Computed values

* trigonal MnCuSeAt (P3m1, trigonal): r2SCAN+rVV10 calculated band-gap energy 1.75 eV
* KTaF6 (Fm-3m): an optimally tuned hybrid (PBE-based) optimally tuned short-range exact-exchange fraction 46.3 %, spread of the Wannier function used for tuning 2.40 Å²
* orthorhombic Sr2SmAlO5 (Fmmm, orthorhombic): HSE ρ 5.82 g/cm^3, energy relative to competing phases 32 meV atom⁻¹
* Li5CdSnBi (R3m): GGA-PBE atomic volume 19.5 Å³/atom